Compound  Symmetry  Case  Functional  Smallest indium–phosphorus separation at maximum stress between atoms that were neighbours at zero strain [angstrom]  max. In-P interatomic distance at max. stress (zero-strain neighbor list) [angstrom]  Smallest indium–silicon separation at maximum stress between atoms that were neighbours at zero strain [angstrom]  max. In-Si interatomic distance at max. stress (zero-strain neighbor list) [angstrom]
InP  F-43m  ordered alloy with Si on 1 of 8 P sites, neutral In8P7Si cell of symmetry F-43m, in tension along [111], other stresses relaxed  DFT (r2SCAN)  2.57  3.05  2.65  2.80